We ran r2SCAN+U+rVV10 on TiNi2BiO6 in R3, #146 and found that its ΔE_f is -1.80 eV per atom.

We ran r2SCAN+rVV10 on MnNb3P4 in Pmm2, #25 and found that its ΔE_f is -0.92 eV per atom.

We ran SCAN on Be2NH in R-3m, #166 and found that its ΔE_f is -0.79 eV per atom.

When Mn4ZnO5 in P63mc, #186 is calculated with r2SCAN+U, the ΔE_f is -1.91 eV per atom.

When Bi5Ta3 in P6/mmm, #191 is calculated with r2SCAN+rVV10, the ΔE_f is 0.25 eV per atom.

When CdAlSbSe in Pmn21 is calculated with r2SCAN+rVV10, the ΔE_f is -0.51 eV per atom.

We ran r2SCAN+rVV10 on YSbSe4 in Pnma, #62 and found that its ΔE_f is -1.01 eV per atom.

When Cu2SiSeO6 in Immm is calculated with r2SCAN+rVV10, the ΔE_f is -1.23 eV per atom.

We ran r2SCAN+rVV10 on YMn2P2 in I4/mmm and found that its ΔE_f is -0.95 eV per atom.

When AgSbTe3 in P-1, #2 is calculated with r2SCAN+rVV10, the ΔE_f is -0.08 eV per atom.

We ran DFT (r2SCAN) on KSc3In3NO2F20 in P-1, #2 and found that its ΔE_f is -3.09 eV per atom.

We ran DFT (r2SCAN) on TaAu2F3 in P1, #1 and found that its ΔE_f is -2.05 eV per atom.

We ran DFT (r2SCAN) on Cs4TeS5 in P21/m, #11 and found that its ΔE_f is -0.94 eV per atom.

When Zn3ZrS5 in Pmc21 is calculated with r2SCAN+rVV10, the ΔE_f is -1.22 eV per atom.

We ran DFT (r2SCAN) on Ni8Ba7KO24 in P-6m2, #187 and found that its ΔE_f is -1.84 eV per atom.

We ran DFT (r2SCAN) on ScZnO2 in P3m1, #156 and found that its ΔE_f is -2.74 eV per atom.

When Ru7La3 in Pnma, #62 is calculated with DFT (PBEsol), the ΔE_f is -0.01 eV per atom.

We ran r2SCAN+rVV10 on In3ScS6 in C2/c, #15 and found that its ΔE_f is -1.11 eV per atom.

When SnNaTe in P-3m1, #164 is calculated with optB86b-vdW, the ΔE_f is -0.43 eV per atom.

We ran r2SCAN+rVV10 on KCs5AsI3 in C2/m, #12 and found that its ΔE_f is -1.23 eV per atom.

When spinel V2LiO4 is calculated with DFT (PBEsol), the ΔE_f is -2.39 eV per atom.

We ran r2SCAN+rVV10 on HgAuSrNaAs2 in Pmma, #51 and found that its ΔE_f is -0.64 eV per atom.

We ran r2SCAN+U on VHfAgO5 in P-3, #147 (nonmagnetic calculation) and found that its ΔE_f is -2.47 eV per atom.

We ran r2SCAN+rVV10 on MgLi5SbTe2 in Imm2, #44 and found that its ΔE_f is -0.99 eV per atom.